Calculated properties

Within DD-RSH-CAM with spin-orbit coupling, LaVO4 in I41/a is found to have a computed excess of the least direct gap over the band gap by DD-RSH-CAM of 0.14 eV.
Within DD-RSH-CAM with spin-orbit coupling, rhombohedral ZnInAsTe in R3m is found to have a computed excess of the least direct gap over the band gap by DD-RSH-CAM of 0.00 eV.
Within DD-RSH-CAM with spin-orbit coupling, weberite-type Y<sub>3</sub>TaO<sub>7</sub> in C222<sub>1</sub> is found to have a computed excess of the least direct gap over the band gap by DD-RSH-CAM of 0.22 eV.
Within DD-RSH-CAM with spin-orbit coupling, trigonal Y<sub>2</sub>ScN<sub>3</sub> (yttrium scandium nitride) in P-3m1 is found to have a computed excess of the least direct gap over the band gap by DD-RSH-CAM of 0.62 eV.
Within DD-RSH-CAM with spin-orbit coupling, inverse spinel magnesium indium oxide in Imma is found to have a computed excess of the least direct gap over the band gap by DD-RSH-CAM of 0.00 eV.
monoclinic KH<sub>2</sub>PO<sub>3</sub>S in Cm was studied in DD-RSH-CAM, where its computed excess of the least direct gap over the band gap by DD-RSH-CAM equals 0.05 eV.
Within DD-RSH-CAM with spin-orbit coupling, chalcopyrite copper aluminum disulfide is found to have a computed excess of the least direct gap over the band gap by DD-RSH-CAM of 0.00 eV.
Within DD-RSH-CAM with spin-orbit coupling, cubic double perovskite strontium aluminum tantalate is found to have a computed excess of the least direct gap over the band gap by DD-RSH-CAM of 0.00 eV.
monoclinic Ag<sub>2</sub>SiS<sub>3</sub> in Cc was studied in DD-RSH-CAM with spin-orbit coupling, where its computed excess of the least direct gap over the band gap by DD-RSH-CAM equals 0.30 eV.
Y2TeO6 in P212121 was studied in DD-RSH-CAM with spin-orbit coupling, where its computed excess of the least direct gap over the band gap by DD-RSH-CAM equals 0.05 eV.
trigonal Hf<sub>2</sub>(CN<sub>2</sub>)N<sub>2</sub> in P-3m1 was studied in DD-RSH-CAM with spin-orbit coupling, where its computed excess of the least direct gap over the band gap by DD-RSH-CAM equals 0.31 eV.
Within DD-RSH-CAM with spin-orbit coupling, zinc-blende AlAs in F-43m is found to have a computed excess of the least direct gap over the band gap by DD-RSH-CAM of 0.94 eV.